First-principles data

[DFT-PBEsol] rock-salt CaO [Fm-3m]: ν_H = 0.219, polycrystalline longitudinal sound velocity = 8.072 km s⁻¹, speed of sound (shear waves, polycrystal) = 4.842 km s⁻¹, Debye temperature (elastic) = 667.9 K; vs measured: Poisson's ratio 0.21 (300 K, isotropic average from elastic moduli), longitudinal speed of sound 8.094 km/s (300 K, isotropic average from elastic moduli), transverse speed of sound 4.739 km/s (rock salt, 273 K, Hill average of single-crystal constants, ultrasonic pulse), Debye temperature 671 K (300 K, from elastic constants)
[DFT-PBEsol] NaCl-type indium monophosphide: ν_H = 0.302, polycrystalline longitudinal sound velocity = 4.790 km s⁻¹, speed of sound (shear waves, polycrystal) = 2.550 km s⁻¹, Debye temperature (elastic) = 310.7 K; vs measured: InP (F-43m): longitudinal speed of sound 5.13 km/s, Debye temperature 425 K; InP (zincblende, F-43m): Poisson's ratio 0.369 (single crystal, 300 K, stress and transverse strain within {111} plane, from measured elastic constants, ultrasonic wave velocities), transverse speed of sound 3.103 km/s (300 K, one of two shear modes)
[DFT (LDA)] tetragonal intermetallic Ta2MoFe [P4/mmm]: ν_H = 0.348, polycrystalline longitudinal sound velocity = 5.064 km s⁻¹, speed of sound (shear waves, polycrystal) = 2.444 km s⁻¹, Debye temperature (elastic) = 333.4 K